Calculations on gaseous As(NEtMe)2(OH)⁻ (doublet, anion of: bis(ethylmethylamino)(hydroxy)arsine) with ωB97X-D3(BJ) (remark: the ion is at best metastable) yield a shortest As–N bond length (central atom to ligand) of 1.868 Å, a max. central atom-ligand distance d(As-N) of 2.034 Å, a distance between As and O of 2.056 Å, an angle subtended at As by two N atoms of 88 deg, a min ∠N-As-O of 87 deg and a widest N–As–O angle of 159 deg.